DFT results

Compound	Theory	Remark	BDE(0 K) [eV]
the gas-phase dissociation HfF4(SMe2) → HfF4 + Me2S	ωB97M-V//ωB97X-D3(BJ)	not checked against measurements	0.77